DFT results

Formula, Space group, System, Method, Electron work function [eV]
monoclinic TiTa₅C₆, "C2/m, No. 12", (131) surface plane, DFT-r2SCAN, 3.5
tetragonal La₃Ti₂N₆, "I4/mmm, No. 139", (107) surface plane, DFT-r2SCAN, 3.2
trigonal Sc₃AgGa₂, "P3̄m1, No. 164", (123̄4) surface plane, DFT-r2SCAN, 3.6
orthorhombic La₂Pd₄Ga₃, "Cmce, No. 64", (041) surface plane, DFT-r2SCAN, 3.5